Calculated properties

Q: What does scalar-relativistic r2SCAN give for an isolated pair of neutral C and Al atoms (lowest electronic state found, spin-unrestricted)?
A: The difference between the numbers of majority- and minority-spin electrons at 0.07 Å is 1, the difference between the numbers of majority- and minority-spin electrons at 0.1 Å is 1, the difference between the numbers of majority- and minority-spin electrons at 0.125 Å is 1, the difference between the numbers of majority- and minority-spin electrons at 0.15 Å is 1, the difference between the numbers of majority- and minority-spin electrons at 0.2 Å is 1 and the difference between the numbers of majority- and minority-spin electrons at 0.25 Å is 1.

Task: estimate the scalar-relativistic r2SCAN result for an isolated pair of neutral La and Bi atoms (lowest electronic state found, spin-unrestricted).
Answer: difference between the numbers of majority- and minority-spin electrons at 1 Å 2, difference between the numbers of majority- and minority-spin electrons at 1.1 Å 2, difference between the numbers of majority- and minority-spin electrons at 1.2 Å 2, difference between the numbers of majority- and minority-spin electrons at 1.3 Å 2, difference between the numbers of majority- and minority-spin electrons at 1.4 Å 2 and difference between the numbers of majority- and minority-spin electrons at 1.5 Å 2

Task: estimate the scalar-relativistic r2SCAN result for the iron–xenon neutral-atom pair in isolation (lowest electronic state found, spin-unrestricted).
Answer: difference between the numbers of majority- and minority-spin electrons at 0.3 Å 0.00, difference between the numbers of majority- and minority-spin electrons at 0.35 Å 4, difference between the numbers of majority- and minority-spin electrons at 0.4 Å 2, difference between the numbers of majority- and minority-spin electrons at 0.45 Å 0.00, difference between the numbers of majority- and minority-spin electrons at 0.5 Å 0.00 and difference between the numbers of majority- and minority-spin electrons at 0.6 Å 0.00

Q: What does scalar-relativistic r2SCAN give for an isolated pair of neutral Ne and Ru atoms (lowest electronic state found, spin-unrestricted)?
A: The difference between the numbers of majority- and minority-spin electrons at 2 Å is 4, the difference between the numbers of majority- and minority-spin electrons at 2.2 Å is 4, the difference between the numbers of majority- and minority-spin electrons at 2.4 Å is 4, the difference between the numbers of majority- and minority-spin electrons at 2.6 Å is 4, the difference between the numbers of majority- and minority-spin electrons at 2.8 Å is 4 and the difference between the numbers of majority- and minority-spin electrons at 3 Å is 4.